DFT results

With HISS, we obtain for a (001)-oriented Al₅Se₈ surface [F-43m] (5.2 Å film) (remark: doubtful) an electron work function of 6.4 eV.
With optB86b-vdW, we obtain for a (110)-oriented MgAg₂TeSe₄ surface [Imma] (13.9 Å film) an electron work function of 5.0 eV.
Calculations on a (001) slab of Mn₃Co₂ (about 9 Å thick ({11-21} on the underlying hexagonal axes)) with BEEF-vdW (remark: doubtful) yield an electron work function of 4.5 eV.
Calculations on a (100)-oriented Ba₄ZnO surface [Cmcm] (10.2 Å film) with MS-PBEl yield an electron work function of 2.1 eV.
With DFT-HSE06, we obtain for a (110)-oriented Ta₄Nb₂C₅ surface [C2/m] (4.5 Å film) an electron work function of 3.5 eV.
With DFT-r2SCAN, we obtain for a (010)-oriented Ga surface [Cmcm] (4.0 Å film) an electron work function of 4.6 eV. Measurements on Ga (Cmce) find a work function of 4.12 eV (photoelectric).
With DFT-r2SCAN, we obtain for a (100) slab of SrFeCoSi₂ (about 12 Å thick) (remark: doubtful) an electron work function of 3.8 eV.
With DFT-HSE06, we obtain for a (11-20) slab of KTl (about 11 Å thick, with In for the outermost Tl) (remark: doubtful: this k-mesh is coarse for a metal) an electron work function of 2.6 eV.
With DFT-HSE06, we obtain for the (100) surface of La3Cu [Imm2] (5.4 Å film) an electron work function of 3.0 eV.
With r2SCAN+rVV10, we obtain for a (111)-oriented Ni₆Zn₂C surface [Fm-3m] (8.3 Å film) an electron work function of 5.3 eV.
Calculations on a (101)-oriented Sc₅Ru₄Au surface [P4/mmm] (9.4 Å film) with DFT-r2SCAN yield an electron work function of 3.4 eV.
With DFT-HSE06, we obtain for a (11-20)-oriented Sc₄Au₂AgGa surface [R-3m] (11.9 Å film) an electron work function of 3.8 eV.
With HISS, we obtain for a (001) film of Ir2NiGe4 (about 11 Å thick (on the ordered crystal's own axes), with Co for the outermost Ir) an electron work function of 4.7 eV.
Calculations on the (100) surface of Mg2Au3Ag4 [C2/m] (8.7 Å film) with HLE17 yield an electron work function of 4.4 eV.
Calculations on a (110)-oriented Heusler ScPd₂In surface (9.2 Å film) with rVV10 yield an electron work function of 4.3 eV.
With DFT-PBEsol, we obtain for a (001) slab of MoCo₂ (about 8 Å thick ({0001} on the underlying hexagonal axes)) an electron work function of 4.9 eV.